First-principles data

scalar-relativistic r2SCAN predicts that the I–Cs pair (neutral atoms, isolated) (putative electronic ground state) has an energy of the highest occupied orbital at an internuclear distance of 2.4 Å of -4.10 eV, an energy of the highest occupied orbital at an internuclear distance of 2.6 Å of -4.57 eV and an energy of the highest occupied orbital at an internuclear distance of 2.8 Å of -4.81 eV. r2SCAN+rVV10 predicts that charge-compensated wurtzite Ga$_{0.75}$Sc$_{0.25}$N with 4.17% of the cation sites and 4.17% of the N sites vacant (0 GPa, Ga$_{34}$Sc$_{12}$N$_{46}$ quasirandom supercell, single configuration) has a calculated density of 5.184 g/cm3, an effective polar phonon frequency for E ⊥ c of 490 cm-1 and an effective polar phonon frequency for E ∥ c of 444 cm-1. r2SCAN+rVV10 gives a C atom (in C9H17HfN2; bonded to 3 H and N; one of 4 alike) of reacted HfCp(NMe2)3 (split into C9H17HfN2 (on Mo and O) and C2H6N (on Mo)) on Mo(110) slab with a p(2×1) array of O adatoms in threefold-coordinated hollows (½ monolayer) (adsorption density 0.89 nm⁻²) (remark: other products may be lower) a shortest C–H bond of 1.08 Å, a longest C-H bond distance of 1.10 Å, a C–N bond length of 1.48 Å and a height above the topmost non-hydrogen atom of the adsorbate-free surface of 2.1 Å. ωB97M-V//ωB97X-D3(BJ) gives the dissociative (e,2e) reaction of gas-phase W(O)H2 leading to atomic O and rearranged WH2⁺ (remark: not checked against measurements) a thermodynamic threshold energy at 0 K of 15.85 eV. harmonic transition-state theory on rev-vdW-DF2 predicts that the reaction H2* + Cl* → HCl* + H* on Ir(111) precovered with 5.8 I per nm² (1.03 nm² cell) (remark: this method missed its lab check on clean surfaces' barriers; an adsorbed state may be short-lived; only a state on top of the layer, and a chemisorbed one may have been missed) has a 200 °C forward rate constant per site at unit coverages, log10(k/s⁻¹) of 4.5, a 300 °C forward rate constant per site at unit coverages, log10(k/s⁻¹) of 5.5 and a 400 °C forward rate constant per site at unit coverages, log10(k/s⁻¹) of 6.1. PBEsol + Boltzmann transport with electron-phonon scattering predicts that AlB2-type B$_2$Y (P6/mmm) (remark: the same calculation in r2SCAN missed its lab check) has a ρ$_a$(295 K), phonon-limited of 11.7 micro-ohm cm, a c-axis phonon-limited resistivity at 295 K of 14.2 micro-ohm cm, an electron-phonon resistivity ρ$_e$-ph at 295 K (inverse of the orientationally averaged conductivity) of 12.4 micro-ohm cm and an electron mean free path λ at 295 K, from the ρλ product and the phonon-limited resistivity of 9.09 nm. r2SCAN with semicore states gives an In atom (bonded to 5 O at 2.05 to 2.31 Å) in amorphous oxide with a metal composition of In:Ga:Zn = 4:1:1 (defect-free, melt-quenched sample 2) (remark: such values missed their lab check, which had only other elements; a learned potential made the glass) a nuclear quadrupole interaction constant C_Q(¹¹⁵In) of -186 MHz. harmonic transition-state theory on RPBE//rev-vdW-DF2 gives the elementary step CCCCC* → CCCC* + C* on CoSi(100) with mixed Co/Si termination (remark: the saddle has no imaginary mode on a rigid slab; the barrier may be too low, as DFT didn't follow the whole path) a base-10 logarithm of the forward reaction rate constant in s⁻¹ at 200 °C of -3.5, a base-10 logarithm of the forward reaction rate constant in s⁻¹ at 300 °C of -0.6 and a base-10 logarithm of the forward reaction rate constant in s⁻¹ at 400 °C of 1.4.